DFT results

formula  case  method  remark  reaction energy for separately adsorbed reactants and products [eV]
the reaction CHCCCH2CHC* → CCHCH2CC* + CH* on Ir(111)  -  rev-vdW-DF2  not checked against measurements  -0.14
C–C scission step star-C4* → CCC* + C* on the Si-terminated (110) facet of Mo3Si  star-C4: three bare carbon atoms around a fourth  RPBE//rev-vdW-DF2  not checked against measurements; the surface itself rearranges  -0.41